DFT results

Within SevenNet-0 (machine-learned potential), triclinic AuF5Pb in P-1 (remark: doubtful: it relaxed to a cell whose proportions differ from the given one's by over 8%; without LO-TO splitting) is found to have a highest Γ-point phonon frequency of 488 cm-1. monoclinic C4F12O5Sb2 in C2/c (pressure: 2 GPa) was studied in rVV10 (remark: without LO-TO splitting), where its highest Γ-point phonon frequency equals 1577 cm-1.